Computed values

Crystal, Space group, Case, Theory, Remark, Result
monoclinic HfO2, P21/c, "As on O's site, on the O site with 3 Hf neighbours at a mean 2.08 Å, net spin 1 μB at charge +2 and 0 μB at charge +1, in a metastable form at charge +1", r2SCAN meta-GGA, it has rearranged away from the named sites; one charge is never the lowest (negative U), mass-weighted atomic displacement between the relaxed +2 and +1 charge states 2.21 amu^½ Å; maximum atomic displacement between charge states +2 and +1 0.16 angstrom
β-silicon nitride, -, "Se_N center, N site in a shell of 3 Si, mean radius 1.74 Å, charge states +1 and 0 with net moments of 0 μB and 1 μB respectively, the 0 state being metastable", HSE06 hybrid DFT, one charge is never the lowest (negative U), mass-weighted atomic displacement between the relaxed +1 and 0 charge states 2.06 amu^½ Å; maximum atomic displacement between charge states +1 and 0 0.21 angstrom
low quartz (silica), -, "S_O-V_O pair, N↑ − N↓ equivalent to 0 μB at q = 0 and 1 μB at q = -1", HISS, the same atoms are lower as another defect, mass-weighted atomic displacement between the relaxed 0 and -1 charge states 4.49 amu^½ Å; maximum atomic displacement between charge states 0 and -1 0.42 angstrom
4H-silicon carbide, No. 186, "Cr_Si center, Si(k) site, total magnetization 3 μ_B (q = -1) and 4 μ_B (q = -2)", DD-r2SCAN, -, mass-weighted atomic displacement between the relaxed -1 and -2 charge states 0.67 amu^½ Å; maximum atomic displacement between charge states -1 and -2 0.09 angstrom